The neutral Co<sub>V</sub> defect (next to 8 Co and 4 V) in orthorhombic V<sub>3</sub>Co<sub>5</sub> in Cmmm, orthorhombic (32-atom cell) was studied in PBEsol, where its average nearest-neighbor outward relaxation at the defect site equals -0.049 Å and its maximum atomic displacement in the host lattice equals 0.131 Å.
The neutral Va<sub>Sn</sub> defect in hexagonal HfRhSn in P-62c, hexagonal (36-atom cell) was studied in r²SCAN, where its average nearest-neighbor outward relaxation at the defect site equals -0.110 Å and its maximum atomic displacement in the host lattice equals 0.190 Å.
Within r2SCAN+rVV10, the neutral Va<sub>Mo</sub> defect (site 2 of 3) in hexagonal MoTe<sub>2</sub> in P-6m2, hexagonal (48-atom cell) is found to have an average nearest-neighbor outward relaxation at the defect site of -0.070 Å and a maximum atomic displacement in the host lattice of 0.099 Å.
Within r²SCAN, the neutral Cl<sub>I</sub> defect in tetragonal Cs<sub>2</sub>TeCl<sub>4</sub>I<sub>2</sub> in I4/m, tetragonal (36-atom cell) is found to have an average nearest-neighbor outward relaxation at the defect site of -0.036 Å and a maximum atomic displacement in the host lattice of 0.094 Å.
The neutral Cu<sub>Al</sub> defect in hexagonal YCu<sub>3</sub>Al<sub>2</sub> in P6/mmm, hexagonal (36-atom cell) was studied in r²SCAN, where its average nearest-neighbor outward relaxation at the defect site equals -0.006 Å and its maximum atomic displacement in the host lattice equals 0.141 Å.
The neutral Va<sub>Ge</sub> defect (site 4 of 5) in triclinic Ge<sub>5</sub>S<sub>2</sub>SeTe<sub>2</sub> in P1, triclinic (50-atom cell) was studied in PBEsol (remark: doubtful: the result may have an error that comes from the set-up or the analysis), where its average nearest-neighbor outward relaxation at the defect site equals 0.392 Å.
Within r²SCAN, the neutral Ni<sub>Pt</sub> defect in tetragonal Co<sub>2</sub>PtNi in I4/mmm, tetragonal (36-atom cell) is found to have an average nearest-neighbor outward relaxation at the defect site of -0.056 Å and a maximum atomic displacement in the host lattice of 0.057 Å.
Within HSE06, the neutral Va<sub>S</sub> defect (site 3 of 6) in trigonal MgCdZn<sub>4</sub>S<sub>6</sub> in P3m1, trigonal (36-atom cell) is found to have an average nearest-neighbor outward relaxation at the defect site of -0.191 Å and a maximum atomic displacement in the host lattice of 0.543 Å.
A neutral Te vacancy (site 1 of 2) in Mo2SSeTe2 in Pm (36-atom cell) was studied in r2SCAN+rVV10, where its average nearest-neighbor outward relaxation at the defect site equals -0.048 Å and its maximum atomic displacement in the host lattice equals 0.157 Å.
The neutral Zr<sub>W</sub> defect in cubic ZrV<sub>4</sub>W in F-43m, cubic (24-atom cell) was studied in r²SCAN, where its average nearest-neighbor outward relaxation at the defect site equals 0.047 Å and its maximum atomic displacement in the host lattice equals 0.058 Å.
Within r²SCAN, the neutral Si<sub>C</sub> defect in hexagonal Ti<sub>4</sub>SiC<sub>2</sub>Sb in P-6m2, hexagonal (32-atom cell) is found to have an average nearest-neighbor outward relaxation at the defect site of 0.178 Å and a maximum atomic displacement in the host lattice of 0.184 Å.
The neutral Co<sub>Ge</sub> defect in tetragonal LaCoIrGe<sub>2</sub> in I-4m2, tetragonal (25-atom cell) was studied in r²SCAN (remark: doubtful), where its average nearest-neighbor outward relaxation at the defect site equals -0.067 Å and its maximum atomic displacement in the host lattice equals 0.121 Å.
Within r²SCAN, the neutral Cu<sub>In</sub> defect in tetragonal CuIn<sub>2</sub>AsTe<sub>2</sub> in I-4m2, tetragonal (30-atom cell) is found to have an average nearest-neighbor outward relaxation at the defect site of -0.224 Å and a maximum atomic displacement in the host lattice of 0.257 Å.
Within r²SCAN, the neutral Va<sub>Mo</sub> defect in tetragonal MoMnCo<sub>2</sub> in P4/mmm, tetragonal (32-atom cell) (remark: doubtful) is found to have an average nearest-neighbor outward relaxation at the defect site of -0.058 Å and a maximum atomic displacement in the host lattice of 0.129 Å.
Within r²SCAN, the neutral Va<sub>Sr</sub> defect in trigonal BaSrAg<sub>2</sub>P<sub>2</sub> in P-3m1, trigonal (24-atom cell) is found to have an average nearest-neighbor outward relaxation at the defect site of -0.046 Å and a maximum atomic displacement in the host lattice of 0.158 Å.
Within r²SCAN, the neutral Va<sub>Ba</sub> defect in monoclinic BaZrGeO<sub>5</sub> in C2/c, monoclinic (32-atom cell) is found to have an average nearest-neighbor outward relaxation at the defect site of 0.055 Å and a maximum atomic displacement in the host lattice of 0.355 Å.
Within PBEsol, the neutral Va<sub>Cs</sub> defect in tetragonal CsMnAs in P4/nmm, tetragonal (24-atom cell) is found to have an average nearest-neighbor outward relaxation at the defect site of 0.000 Å and a maximum atomic displacement in the host lattice of 0.035 Å.
Within r²SCAN, the neutral Zn<sub>Ga</sub> defect in tetragonal Cu<sub>9</sub>ZnGa<sub>2</sub> in P4/mmm, tetragonal (48-atom cell) is found to have an average nearest-neighbor outward relaxation at the defect site of -0.003 Å and a maximum atomic displacement in the host lattice of 0.017 Å.
Within r²SCAN, the neutral Ir<sub>Ru</sub> defect in cubic NbMnRuIr in F-43m, cubic (32-atom cell) is found to have an average nearest-neighbor outward relaxation at the defect site of 0.012 Å and a maximum atomic displacement in the host lattice of 0.018 Å.
The neutral Va<sub>Sb</sub> defect in tetragonal La<sub>2</sub>YSb<sub>2</sub> in P4/mbm, tetragonal (30-atom cell) was studied in r²SCAN, where its average nearest-neighbor outward relaxation at the defect site equals -0.010 Å and its maximum atomic displacement in the host lattice equals 0.114 Å.
Within r²SCAN, the neutral Al<sub>P</sub> defect (site 3 of 7) in monoclinic Ga<sub>6</sub>Al<sub>2</sub>NP<sub>7</sub> in Pm, monoclinic (32-atom cell) is found to have an average nearest-neighbor outward relaxation at the defect site of 0.131 Å and a maximum atomic displacement in the host lattice of 0.164 Å.
The neutral Va<sub>K</sub> defect in trigonal K<sub>2</sub>MgCoH<sub>6</sub> in P-3, trigonal (30-atom cell) was studied in r²SCAN, where its average nearest-neighbor outward relaxation at the defect site equals 0.132 Å and its maximum atomic displacement in the host lattice equals 0.232 Å.
Within r²SCAN, the neutral Va<sub>Rh</sub> defect (4-fold site) in tetragonal Y<sub>2</sub>Rh<sub>3</sub>GaGe<sub>4</sub> in P-4m2, tetragonal (30-atom cell) is found to have an average nearest-neighbor outward relaxation at the defect site of 0.062 Å and a maximum atomic displacement in the host lattice of 0.160 Å.
Within r²SCAN, the neutral Cu<sub>Ni</sub> defect in trigonal NiCu<sub>2</sub> in P-3m1, trigonal (27-atom cell) is found to have an average nearest-neighbor outward relaxation at the defect site of 0.012 Å and a maximum atomic displacement in the host lattice of 0.019 Å.